| Compound | Space group | Case | Method | Remark | Isotropic part of the zinc-67 hyperfine coupling [MHz] | Axial hyperfine parameter b(⁶⁷Zn) (where A∥ = a + 2b) [MHz] |
|---|---|---|---|---|---|---|
| hexagonal GaN | - | iron-zinc pair (FeGa–ZnGa), charge -1, spin 5/2, about Cs symmetry, nucleus: Zn with 4 N at 2.02 to 2.03 Å, part of the defect, 3.17 Å from the atom with the most spin | PBEsol on HSE06 geometries | the isotropic part lacks core polarization | 1.59 | 0.50 |
| InGaZnO4 | P2/m | Li on Zn's site next to Zn on Ga's site, Ga and Zn ordered in rows, charge -1, spin 1/2, about C1 symmetry, nucleus: Zn with 5 O at 1.98 to 2.24 Å, part of the defect, 2.01 Å from the atom with the most spin | HSE06 | the isotropic part lacks core polarization | -15.2 | -0.62 |
| tetragonal GeO$_2$ | - | zinc-on-germanium substitution (ZnGe), charge -1, spin 1/2, about D2h symmetry, nucleus: Zn with 6 O at 1.95 to 2.02 Å, part of the defect and with the most spin | PBEsol on HSE06 geometries | not a gapped ground state in this method; the isotropic part lacks core polarization | -22.6 | -18.9 |
| wurtzite ZnO | P63mc | Tc on Zn's site, charge +2, spin 1/2, about Cs symmetry, nucleus: Zn with 4 O at 1.92 to 2.10 Å, 3.04 Å from the atom with the most spin, mean of 2 alike | PBEsol on HSE06 geometries | the ground state is unsure; the isotropic part lacks core polarization | 5.25 | 0.33 |
| alpha-Al$_2$O$_3$ | #167 | zinc-hydrogen pair (Zn$_{Al}$–H$_{i}$), charge +1, spin 1/2, about C1 symmetry, nucleus: Zn with 4 O at 1.83 to 2.23 Å and 1 H at 2.03 Å, part of the defect, 2.59 Å from the atom with the most spin | PBEsol on HSE06 geometries | the isotropic part lacks core polarization | -7.16 | 2.74 |
| wurtzite AlN | - | magnesium-zinc pair (MgAl–ZnAl), charge 0, spin 1, about Cs symmetry, nucleus: Zn with 4 N at 1.93 to 2.13 Å, part of the defect, 2.06 Å from the atom with the most spin | HSE06 | the isotropic part lacks core polarization | -61.8 | 3.83 |
| beta-Ga$_2$O$_3$ | #12 | aluminum-zinc pair (AlGa–ZnGa), charge 0, spin 1/2, on the Ga site with 4 O at a mean 1.84 Å and the Ga site with 6 O at a mean 2.00 Å, about C1 symmetry, nucleus: Zn with 4 O at 1.89 to 2.03 Å, part of the defect, 2.03 Å from the atom with the most spin | DD-PBE0 on HSE06 geometries | the isotropic part lacks core polarization | -10.2 | -1.18 |